Computed values

wurtzite-derived Zn2PN3 (+1% biaxial strain in the (001) plane) was studied in HSE06, where its maximum distance from N to its first-shell neighbors equals 1.709 Å and its strain along the (001) plane normal equals -0.597 %.

C5H13Cl3N2Zn (P21, #4) (at 6 GPa) was studied in HSE06+D3, where its maximum distance from N to its first-shell neighbors equals 1.033 Å and its ΔV/V equals -19.47 %.

Within r2SCAN, Hf4N (Cmce, #64) (at 2.5 GPa) is found to have a maximum distance from N to its first-shell neighbors of 2.219 Å and a ΔV/V of -1.672 %.

C7H5Br2NO2 (P-1, #2) (at 1.5 GPa) was studied in HSE06+D3, where its maximum distance from N to its first-shell neighbors equals 1.365 Å and its ΔV/V equals -10.19 %.